Computed values

(101)-oriented α-cristobalite SiO2 with 4.9 single surface silanol groups per square nanometer, etch step (*O)3Ti(OH) + HF(g) + H2O(g) → (*O)3TiF + H2O(g) + H2O(g) (HF replacing OH, with H2O as the proton's relay; Ti in place of the reacting Si atom), 1.63 nm² cell by r2SCAN+rVV10 => highest occupied level of the slab relative to the vacuum level before reaction -8.31 eV, LUMO level of the slab before the etch step (E_vac = 0) -3.31 eV, position of the slab's highest occupied electronic level after the step and loss of any gaseous product (vacuum level set to zero) -8.26 eV, E_LUMO − E_vac of the slab (after the step, any gaseous product desorbed) -3.30 eV
otherwise Cl-terminated Si(001)-(2×1), reaction SiHCl(g) → SiHCl* (addition to dangling bonds; the Si atom bridges the two sites) at the two atoms of one dimer (bare Si and bare Si), 2.36 nm² cell by r2SCAN+rVV10 (remark: its k-points omit Γ, so the gap may be too wide) => highest occupied level of the slab relative to the vacuum level before the reaction -6.06 eV, vacuum-aligned lowest empty level of the slab before the surface reaction -4.90 eV
β-Si3N4(0001) with 6.0 × 10¹⁴ OH/cm² and 6.0 × 10¹⁴ NH/cm², etch step (*N)SiF3 + H2O(g) → *NH + SiF3(OH)(g) (H2O breaking the last Si-N back bond; once the site has reacted with 2 HF), 1.50 nm² cell by r2SCAN+rVV10 (remark: one edge is a state of the slab's back; the surface is metastable, as it has a lower form) => highest occupied level of the slab relative to the vacuum level before reaction -6.47 eV, LUMO level of the slab before the etch step (E_vac = 0) -1.86 eV, position of the slab's highest occupied electronic level after the step and loss of any gaseous product (vacuum level set to zero) -6.17 eV, E_LUMO − E_vac of the slab (after the step, any gaseous product desorbed) -1.53 eV
hydroxylated monoclinic HfO2(001), with 7.6 bridging OH per nm², reaction O-H* + WF6 → O-WF5* + HF (first ligand exchange), 1.06 nm² cell by r2SCAN+rVV10 => highest occupied level of the slab relative to the vacuum level before the reaction -7.11 eV, vacuum-aligned lowest empty level of the slab before the surface reaction -2.31 eV